Within PBE0@PBE, lithium zinc fluoride (LiZnF3) (space group Cmcm) is found to have a calculated band gap of 7.62 eV.
Within LDA, MgMn6Ga6 (space group P6/mmm) is found to have a calculated band gap of 0.00 eV.
A nanosheet of gallium sulfide (GaS) (uniaxially strained in-plane by +0.75%, normal to a shortest lattice vector) was studied in PBE, where its calculated band gap equals 2.51 eV.
Within PBEsol, molybdenum tungsten oxide (MoWO5) (space group I4mm) is found to have a calculated band gap of 0.00 eV.
iron cobalt nickel boride (FeCo2NiB4) (space group Pm) (P = 16 GPa) was studied in r2SCAN, where its calculated band gap equals 0.00 eV.
Within mBJ, ordered Mg0.5Zn0.5Te (space group Cm) is found to have a calculated band gap of 2.81 eV.
vanadium cobalt nitride (VCo3N) (space group Pm-3m) was studied in RPBE, where its calculated band gap equals 0.00 eV.
Within r2SCAN, Hf3TiN4 (space group R-3m) (+3% biaxial strain in the (0001) plane, other dimensions held) is found to have a calculated band gap of 0.00 eV.